First-principles data

Within r2SCAN+rVV10, PbGa2SiS6 in No. 1 is found to have a largest coupling of a longitudinal thickness vibration of 15.4 %, a largest longitudinal piezoelectric strain coefficient of 48.8 pC/N, a largest longitudinal piezoelectric stress coefficient of 1.42 C/m², a largest longitudinal piezoelectric voltage coefficient of 243.3 mV m/N, a hydrostatic piezoelectric coefficient of 28.1 pC/N and a largest piezoelectric shear coefficient of 95.1 pC/N. Dy3CuGeS7 in No. 173 was studied in r2SCAN, where its largest coupling of a longitudinal thickness vibration equals 24.8 %, its largest longitudinal piezoelectric strain coefficient equals 64.6 pC/N, its largest longitudinal piezoelectric stress coefficient equals 1.76 C/m², its largest transverse coefficient e31,f of a clamped film equals 1.88 C/m², its largest longitudinal piezoelectric voltage coefficient equals 238.3 mV m/N and its largest harvesting figure e31,f²/ε equals 17.8 GPa.